Crystal  Symmetry  Method  Lowest zone-centre optic mode frequency (negative when imaginary) [cm-1]
Pd5Te2  C2/m, monoclinic  PBEsol  15.28